First-principles data

When Be1 O3 Zn2 (Cc, #9) is calculated with r²SCAN, the net magnetic moment is 0.00 μB per atom.
When Zr5Ge2Bi2 (Cmce) is calculated with r²SCAN, the net magnetic moment is 0.00 μB per atom.
When Ag1 Al1 O2 (P6$_{3}$/mmc, #194) is calculated with HSE, the net magnetic moment is 0.00 μB per atom.
When Ti4Ta2C5F (C2/m) is calculated with r²SCAN, the net magnetic moment is 0.00 μB per atom.
We ran r²SCAN on As3 Ca2 Pd4 (P$\bar{6}$2m, #189) and found that its net magnetic moment is 0.00 μB per atom.
We ran r2SCAN+U on MgNi7Ge12O32 (Cm) (remark: the magnetic order is undecided) and found that its net magnetic moment is 0.04 μB per atom.
We ran revTPSS on D03 Ta$_{3}$W (Fm$\bar{3}$m, #225) and found that its net magnetic moment is 0.00 μB per atom.
We ran r²SCAN on Zr3TiCu2 (P4mm) and found that its net magnetic moment is 0.00 μB per atom.
When NaGdMgWO6 (P21) is calculated with r²SCAN, the net magnetic moment is 0.00 μB per atom.
We ran DFT-LDA on C2 Ta1 Zr1 (R$\bar{3}$m, #166) and found that its net magnetic moment is 0.00 μB per atom.
When Cd3 Cl1 F5 (R$\bar{3}$m, #166) is calculated with r2SCAN+rVV10, the net magnetic moment is 0.00 μB per atom.
We ran r²SCAN on B1 Mo1 Si1 (Cmcm, #63) and found that its net magnetic moment is 0.00 μB per atom.
When B2 LuZn is calculated with r²SCAN, the net magnetic moment is 0.00 μB per atom.
We ran r²SCAN on Cu1 In1 La2 S5 (Pnma, #62) and found that its net magnetic moment is 0.00 μB per atom.
When Cr1 O4 W1 (C2/m, #12) is calculated with r²SCAN, the net magnetic moment is 0.00 μB per atom.
When Cr1 Nb8 Rh23 (P4/mmm, #123) is calculated with r²SCAN, the net magnetic moment is 0.07 μB per atom.